Simulation summary

Formula  Space group  System  Method  Result  experiment
Ni2Pt7  P-31m  (2-1-11) surface  r2SCAN  electron work function 5.5 eV  -
Li$_2$Mg$_3$Hg$_3$SiS$_9$  Cm  (010) slab  r2SCAN  E$_{surf}$ 0.4 J/m^2  -
SiO(SO$_4$)  P2$_1$2$_1$2$_1$  -  HSE06  HSE06 Fermi surface complexity factor for electrons 1; HSE06 conduction-band effective mass in the light-mass direction 0.47 m_e; maximum eigenvalue of the electron effective mass tensor at the HSE06 level 0.59 m_e; minimum vertical separation between the two lowest conduction bands near the CBM (HSE06) 1.1 eV; assured HSE06 conduction-band complexity factor 1; assured electron density-of-states effective mass (HSE06) 0.51 m_e  -
Hf$_2$Zr$_2$TiC$_3$N$_2$  P$\bar{6}$m2  -  r2SCAN  net magnetic moment μ 0.0 μB/atom  -
Rb$_2$Ba$_2$Mn$_3$TeO$_{12}$  P$\bar{3}$m1  -  r2SCAN+U  weighted surface energy of the Wulff shape 0.48 J/m^2; fractional area of the dominant set of symmetry-equivalent faces on the Wulff polyhedron 79 %; degree of flatness of the equilibrium particle shape 1; equilibrium crystal shape (ECS) elongation 3.26; particle sphericity from the Wulff construction 0.79; formation energy E$_f$ of 5 nm NPs -2.013 eV/atom  -
BaHfSeS2  Pnma  -  r2SCAN  atomic volume 26 Å³/atom  -
In$_2$GaTe$_3$  C2/m  -  HSE06  atomic volume 37 Å³/atom  -
WReSi$_4$  Cmmm  H$_{i}$  r2SCAN  H binding energy (one added atom) -2.26 eV; relaxation volume of one H interstitial 3.7 Å3; change in total magnetization of the cell upon insertion of one H atom 0.00 μB  -
cubic pyrochlore cadmium pyroniobate  -  -  r2SCAN  ρ 6.19 g cm⁻³; E$_{hull}$ (compound itself excluded from the hull) 12 meV atom⁻¹; cohesive energy per atom 5.50 eV/atom  density = 6.28 g/cm³ (cubic, 298 K)
CuGaTeS  Cc  P$_{S}$  the study of a defect (r2SCAN, against HSE06's band edges)  impurity formation energy for a Fermi level at the center of the band gap 0.12 eV  -
KCuIr$_2$S$_4$  P$\bar{3}$m1  -  r2SCAN  atomic volume 19 Å³/atom  -
Fe$_2$W$_2$MoO$_{12}$  C2/c  -  r2SCAN+U  volume expansion upon Li insertion -5.8 %; average Li intercalation voltage 2.93 V; ΔE vs. competing phases (Li-filled host) 54 meV atom⁻¹; inserted Li per f.u. 1; avg. E$_{bind}$ per interstitial Li atom 2.93 eV  -